r²SCAN gives intermetallic Ru4GaAl3 in No. 47 an interband ε2 (0.5 eV) of 37, an interband ε2 (0.75 eV) of 10, an interband ε2 (1 eV) of 4.6, an interband ε2 (1.25 eV) of 2.5, an interband ε2 (1.5 eV) of 1.5 and an interband ε2 (2 eV) of 2.5.

r²SCAN gives Ba2SrAg in P4mm an electrons per atom (filled shells, Ba 5p) of 6.0, a band centre from the Fermi level (filled shells, Ba 5p) of -14.63 eV, an electrons per atom (filled shells, Ag 4d) of 9.9 and a band centre from the Fermi level (filled shells, Ag 4d) of -4.84 eV.

r²SCAN+rVV10 gives α-tetraphosphorus trisulfide diiodide an energy of formation of -0.15 eV/atom.

r²SCAN+rVV10 shifted to the HSE06 gap gives the calcium bismuth telluride CaBi2Te4 in No. 166 a calculated onset above band gap of 0.22 eV, an onset of direct absorption at 10 per μm of 1.84 eV, a direct absorption at 589 nm of 27 per μm and an efficiency of an ideal solar cell 0.5 μm thick by direct absorption of 27.3 %.

r²SCAN gives the cerium manganese nitride Ce2MnN3 in No. 71 (remark: metallic, and in good metals electrons carry most of the heat) a bulk over shear modulus of 1.52, a longitudinal sound speed of 6.27 km/s, a transverse sound speed of 3.71 km/s, a mean sound speed of 4.11 km/s, a Debye temperature of 511 K and a minimum lattice thermal conductivity of 1.3 W/(m K).

r²SCAN+rVV10 shifted to the HSE06 gap gives the rubidium lanthanum neptunium telluride Rb3LaNp2Te6 in No. 12 a refractive index at 589 nm (at 9° from c) of 2.49, a refractive index at 589 nm (nearly perpendicular to the bc plane) of 2.94 and a refractive index at 589 nm (along b) of 3.32.

r²SCAN+rVV10 predicts that the mercury manganese tantalum selenide Hg2MnTa2Se6 in No. 12 has a quadrupole coupling size (Ta) of 916 MHz and a highest NQR line (Ta) of 196 MHz.

r²SCAN gives intermetallic ZrAg9 in No. 12 an elastic constant (C44) of 48.0 GPa, an elastic constant (C55) of 29.0 GPa, an elastic constant (C66) of 55.4 GPa, an elastic constant (C15) of -11.0 GPa, an elastic constant (C25) of 2.4 GPa and an elastic constant (C35) of 13.0 GPa.

HSE gives RbZn2NpCl8 in R-3 a calculated least direct gap of 3.88 eV.

r²SCAN predicts that intermetallic Ag2Ga2Sn in No. 127 has a permittivity at 633 nm (ε1) of -35 and a permittivity at 633 nm (ε2) of 17.

r²SCAN predicts that intermetallic La4Ni2Ga5 in No. 10 has a permittivity at 633 nm (ε1) of -1.2 and a permittivity at 633 nm (ε2) of 22.

r²SCAN gives the strontium calcium tin oxide SrCaSn2O6 in No. 31 an electrons per atom (filled shells, Sn 5s) of 0.6, a band centre from the valence band top (filled shells, Sn 5s) of -6.31 eV, an electrons per atom (filled shells, Sn 5p) of 0.9, a band centre from the valence band top (filled shells, Sn 5p) of -3.47 eV, an electrons per atom (filled shells, O 2p) of 5.2 and a band centre from the valence band top (filled shells, O 2p) of -1.57 eV.

r²SCAN+U predicts that TlCeCdBr6 in P-31c has a net moment of 0.11 μB/atom.

r²SCAN+rVV10 gives CaTlGeBr5 in No. 15 an energy above hull of 66 meV/atom, a cohesive energy of 3.27 eV/atom, a density of 4.35 g/cm³ and a formation energy with spin-orbit coupling of -1.240 eV/atom.

r²SCAN gives intermetallic Ta2V3Mn in No. 166 an absorption of a small sphere in water (400 to 700 nm) of 8.7 μm²/μm³ and an absorption of a small sphere in water (700 to 1350 nm) of 2.5 μm²/μm³.

r²SCAN+rVV10 predicts that Sr2YbSbBr3 in P4/mmm has an energy of formation of -1.93 eV/atom.